Ca3MgO [Pm-3m] by DFT-LDA => average volume per atom 22.6 A^3/atom
Hg2Mg2S3Te [Cm] by GGA-PBEsol => average volume per atom 26.3 A^3/atom
lithium scandate (LiScO2) [R-3m] by GGA-PBEsol => average volume per atom 12.3 A^3/atom
B3P2As [Pmm2] by GFN1-xTB (tight binding) => average volume per atom 12.3 A^3/atom